r²SCAN+rVV10 with HSE06 band edges predicts that the 2D heterostructure CaI₂/ZrNBr (remark: this method failed a lab check: barrier for holes) has a hole barrier from ZrNBr into CaI₂ of 0.0749 eV.
r²SCAN+rVV10 predicts that the cubic MgSe(100)/cubic SiGe(110) interface has a W_sep of 0.660 J/m2, a closest atomic contact across the interface of 2.45 Å and an interfacial dipole of -1.07 eV.
r²SCAN+rVV10 gives Pnma NiSi(111) on I4/mmm In(101) a W_sep of 2.27 J/m2, a closest atomic contact across the interface of 2.51 Å and a contact potential difference of 0.536 eV.
r²SCAN+rVV10 with HSE06 band edges gives the rhombohedral RbHoO₂(101̄1)/cubic GaAs(110) heterojunction (remark: 4f levels left out) a hole barrier from RbHoO₂ into GaAs of -1.93 eV and an electron barrier from GaAs into RbHoO₂ of 1.83 eV.
r²SCAN+rVV10 with HSE06 band edges gives the 2D heterostructure In2Se3-tet/HfS₂ (remark: this method failed a lab check: barrier for holes) a hole barrier from HfS₂ into In₂Se₃-tet of -1.32 eV.
r²SCAN+rVV10 predicts that the cubic KZnF₃(100)/palmierite-type Sr₃V₂O₈(0001) interface has a W_sep of 1.00 J/m2, a closest atomic contact across the interface of 1.98 Å and an interfacial dipole of 2.07 eV.
r²SCAN+rVV10 predicts that R-3m PtCoO2(0001) on F-43m SiGe(110), fit 2 (remark: this method failed a lab check: work of separation) has a W_sep of 5.06 J/m2.
r²SCAN+rVV10 with HSE06 band edges gives the hexagonal NiSb(101̄0)/tetragonal ZrO₂(001) contact (remark: this method failed a lab check: a barrier's change between two metals on one substrate) an n-type Schottky barrier of 1.38 eV and a p-type Schottky barrier of 4.31 eV.
r²SCAN+rVV10 predicts that Ir(001)/ZrO2-terminated BaZrO₃(001) has an interlayer distance at the interface of 2.15 Å.
r²SCAN+rVV10 predicts that the MAX-phase Ti₂AlN(0001)/tetragonal AgLaOS(001) interface (remark: this method failed a lab check: work of separation) has a W_sep of 2.83 J/m2.
r²SCAN gives PdCrO₂ [R3̄m] a density of 7.08 g cm⁻³, a decomposition energy (negative if stable) of -24 meV atom⁻¹, a cohesion energy of 5.01 eV per atom and a Fermi-level density of states of 0.13 per eV per atom.
r²SCAN predicts that the (112) surface of YCu6Ge2 [P4/mmm] has an E_surf of 1.30 J/m2.
r²SCAN+rVV10 with HSE06 band edges predicts that the orthorhombic PtSi(101)/orthorhombic GeF₂(011) contact (remark: this method failed a lab check: a barrier's change between two metals on one substrate) has an n-type Schottky barrier of 2.70 eV and a p-type Schottky barrier of 2.44 eV.
r²SCAN+rVV10 gives the fcc Ag(111)/rhombohedral MgTiO₃(0001) interface a closest atomic contact across the interface of 2.75 Å and an interfacial dipole of 1.08 eV.
r²SCAN+rVV10 predicts that Pm-3n W(110) on P-4m2 InGaAs2(100) [zincblende (110)] (remark: this method failed a lab check: work of separation) has a W_sep of 3.10 J/m2.
r²SCAN gives Sc₃CuSi₂ [Pnma] a r²SCAN adhesion energy per unit area on nickel (001) of 3.54 J/m2.
r²SCAN+rVV10 with HSE06 band edges predicts that the rock-salt HoAs(100)/orthorhombic BaTiO₃(100) contact (remark: this method failed a lab check: a barrier's change between two metals on one substrate; 4f levels left out) has an n-type Schottky barrier of 0.345 eV and a p-type Schottky barrier of 3.17 eV.
r²SCAN+rVV10 predicts that the orthorhombic BeSiN₂(010)/tetragonal CuGaSe₂(101) interface has a W_sep of 1.03 J/m2, a closest atomic contact across the interface of 1.90 Å and an interfacial dipole of 0.377 eV.
r²SCAN+rVV10 gives the hexagonal V₂AlC(0001)/hexagonal Zr(0001) interface a W_sep of 4.42 J/m2, a closest atomic contact across the interface of 2.58 Å and a contact potential difference of 0.560 eV.
r²SCAN gives Cu₂MoO₅ [C2/m] a heat of formation of -1.40 eV per atom.
r²SCAN+rVV10 with HSE06 band edges predicts that the cubic BP(110)/monoclinic ZnSiO₃(110) heterojunction has a hole barrier from BP into ZnSiO₃ of 2.49 eV and an electron barrier from ZnSiO₃ into BP of -1.11 eV.
HSE06 with spin–orbit coupling gives the AlGaAs (Al content 43.75%)–Zn₀.₆₈₇₅Mg₀.₃₁₂₅S₀.₅₆₂₅Se₀.₄₃₇₅ heterointerface on a (110) Ge substrate (remark: this method failed a lab check: barrier for electrons) an electron barrier from Al₀.₄₃₇₅Ga₀.₅₆₂₅As into Zn₀.₆₈₇₅Mg₀.₃₁₂₅S₀.₅₆₂₅Se₀.₄₃₇₅ of -0.344 eV.
r²SCAN+rVV10 gives the hexagonal Zr(0001)/orthorhombic BaSiO₃(001) interface (remark: this method failed a lab check: work of separation) a W_sep of 1.14 J/m2.
r²SCAN+rVV10 gives the orthorhombic ScGe(010)/tetragonal Cu₂WS₄(001) interface a closest atomic contact across the interface of 2.65 Å and an interfacial dipole of -1.59 eV.